First-principles data

* InB<sub>5</sub>N<sub>6</sub> [P-62m], at p = 4 GPa: PET-OMAD-S+D3(BJ) (machine-learned potential) average volume per atom 9 Å3/atom
* ordered W<sub>0.5</sub>Mo<sub>0.5</sub>Te<sub>2</sub> [P-3m1], ε_[0001] = +1%, uniaxial: rev-vdW-DF2 a-axis length 3.533 Å, unit cell dimension c 28.46 Å, crystal density 8.533 g/cm3, mean distance to the closest neighbouring atom 2.735 Å, minimum distance from Te to its nearest neighbors 2.732 Å, d<sub>max</sub> from Te to its first coordination shell 2.737 Å
* PdCoOS [R3m], +2.4% uniaxial strain along [0001], other dimensions held: AM05 elastic strain energy 10.54 meV per atom, tension-positive uniaxial stress 10.63 GPa
* ordered Si<sub>0.5</sub>Ge<sub>0.5</sub> [Pmma], shear strain of +5.4% between the [010] and [100] directions: MACE-MPA-0 (machine-learned potential) elastic strain energy 6.074 meV per atom, stress in shear 1.644 GPa
* magnesium indium hafnium oxide MgIn<sub>2</sub>HfO<sub>6</sub> [P-3m1], ε_[11-20] = +2.25%, uniaxial: PBEsol average volume per atom 13 Å3/atom
* Sb<sub>2</sub>RuFeO<sub>6</sub> [Pmm2]: PBEsol (remark: doubtful) E<sub>f</sub> -1.0 eV atom⁻¹
* trigermanium tetranitride [I-43d], -1.5% equibiaxial strain in (111): PBEsol average electron effective mass 0.23 m₀
* ZrTiN2 [Pmmn]: RPBE DOS within ~0.2 eV of E<sub>F</sub> 0.396 states/eV per atom
* lanthanum ruthenium silicide LaRu<sub>3</sub>Si<sub>2</sub> [P6/mmm], +2.4% equibiaxial strain in (0001): LDA DOS within ~0.2 eV of E<sub>F</sub> 0.817 states/eV per atom
* indium aluminum gallium selenide In<sub>3</sub>Al<sub>2</sub>GaSe<sub>6</sub>, nanosheet, ε = +2.25% along the shortest lattice translation, zero transverse strain: PBE (remark: doubtful) E<sub>vac</sub> − E<sub>CBM</sub> 4.6 eV
* MoSiC<sub>2</sub> [P3m1]: revTPSS DOS within ~0.2 eV of E<sub>F</sub> 0.416 states/eV per atom
* Al<sub>3</sub>As<sub>2</sub>Sb [Imm2], shear strain of +1.12% between the [100] and [001] directions: PBE average electron effective mass 0.34 m₀